PET-OMat-S (machine-learned potential) run on Ga₂Al₃N₅ (Imm2) finished: lowest optical-branch frequency at the BZ center (negative for an imaginary mode) = 136.4 cm⁻¹, mean phonon thermal conductivity κph at a temperature of 300 K = 85.29 W m⁻¹ K⁻¹, mean phonon thermal conductivity κph at 300 K, excluding phonon-isotope scattering = 89.65 W m⁻¹ K⁻¹
DFT-PBEsol run on Cd₃Zn₂STe₄ (Cm), -2.4% biaxial strain in the (010) plane (remark: without LO-TO splitting) finished: maximum zone-center phonon frequency (no LO-TO splitting) = 301 cm⁻¹
DFT-PBEsol run on TlSbCl₆ (C2/m) finished: first-shell ⟨d⟩ at the Cl site = 2.397 Å
PET-OMAD-S (machine-learned potential) run on Ga₃Al₅As₄Sb₄ (R3m) finished: lowest optical-branch frequency at the BZ center (negative for an imaginary mode) = 25.99 cm⁻¹, mean phonon thermal conductivity κph at a temperature of 300 K = 15.96 W m⁻¹ K⁻¹, 300 K lattice thermal conductivity (LTC) transverse to the c axis = 18.54 W m⁻¹ K⁻¹, c-axis κ_lat at 300 K = 10.81 W m⁻¹ K⁻¹, mean phonon thermal conductivity κph at 300 K, excluding phonon-isotope scattering = 16.14 W m⁻¹ K⁻¹
HISS run on VPdAl₂ (P4/mmm) finished: lowest optical-branch frequency at the BZ center (negative for an imaginary mode) = 172.3 cm⁻¹
DFT-PBEsol run on Ga₂Al₂P₃Sb (R3m) (remark: without LO-TO splitting) finished: maximum zone-center phonon frequency (no LO-TO splitting) = 439 cm⁻¹
DFT-PBEsol run on Ru₃RhSn₈ (P422), +1% biaxial strain in the (100) plane finished: lowest optical-branch frequency at the BZ center (negative for an imaginary mode) = 34.44 cm⁻¹
hybrid DFT (HSE06) run on Zr5Zn (P-62m), +2.25% shear strain between [1-100] and [11-20] finished: D(E) averaged from about 0.2 eV below to about 0.2 eV above EF = 0.544 states/eV per atom, strain energy = 1.913 meV per atom, shearing stress = 1.244 GPa
GFN1-xTB (tight binding) run on WMo₃SSe₇ (P3m1) (remark: doubtful: it relaxed to a cell whose proportions differ from the given one's by over 8%) finished: lowest optical-branch frequency at the BZ center (negative for an imaginary mode) = 12.14 cm⁻¹
GFN1-xTB (tight binding) run on beta-Sn, +3% uniaxial strain along [110], other dimensions held finished: strain energy = 9.856 meV per atom, uniaxial normal stress (compression negative) = 4.641 GPa
PET-MAD-S 1.6 (machine-learned potential) run on CsGaF₄ (P4/mmm) finished: ΔEf = -3.04 eV/atom
r2SCAN+rVV10 run on TiPdNiSn (F-43m) finished: D(E) averaged from about 0.2 eV below to about 0.2 eV above EF = 0.596 states/eV per atom, mean carrier speed at the Fermi energy = 3.488 10⁵ m/s
vdW-DF2 run on CaMgVI₆ (P312) (remark: doubtful) finished: harmonic average of the effective mass of holes over crystal directions = 3.420 mₑ
MACE-MPA-0 (machine-learned potential) run on CsKSe (P4₂/mmc) finished: cell volume per atom = 46.8 Å³/atom
EAM (force field) run on Ti₃WPd₂ (Cmmm), at 4.5 GPa (remark: doubtful: it relaxed to a cell whose proportions differ from the given one's by over 8%) finished: lowest optical-branch frequency at the BZ center (negative for an imaginary mode) = 37.60 cm⁻¹
DFT-PBEsol run on Ag₂LaCu (F4̄3m) finished: D(E) averaged from about 0.2 eV below to about 0.2 eV above EF = 0.607 states/eV per atom, mean carrier speed at the Fermi energy = 4.606 10⁵ m/s
DFT-PBEsol run on CaPt₃Ga₄ (P4/mmm) finished: D(E) averaged from about 0.2 eV below to about 0.2 eV above EF = 0.426 states/eV per atom, polycrystalline shear modulus in the Voigt-Reuss-Hill approximation = 20.22 GPa, modulus of elasticity (Hill average) = 57.39 GPa, elastic stiffness c11 = 128.4 GPa, elastic stiffness c12 = 103.0 GPa, elastic stiffness c13 = 113.5 GPa
MACE-MPA-0 (machine-learned potential) run on CuIn (P6₃/mmc), +1.5% uniaxial strain along [1-100] finished: cell volume per atom = 19.4 Å³/atom
rev-vdW-DF2 run on Ag₂InAlS₂Se₂ (P1) finished: ΔEf = -0.59 eV/atom
DFT-PBEsol run on ZnSnP₂ (P4̄m2), -0.8% biaxial strain in the (001) plane finished: strain energy = 1.075 meV per atom, half-trace of the in-plane stress tensor (compression negative) = -0.911 GPa
hybrid DFT (HSE06) run on CaNiMnGe₂ (I4̄m2) finished: magnetic moment = 0.81 μB per atom
DFT-PBEsol run on InAlBP₃ (P3m1) finished: bulk modulus = 87 GPa
DFT (r2SCAN) run on NaZrPO₅ (C2/c) finished: electron effective mass m* = 1.44 mₑ
EV93 run on Rh₃P₃I₄Cl₂ (Cm) finished: harmonic average of the effective mass of holes over crystal directions = 0.847 mₑ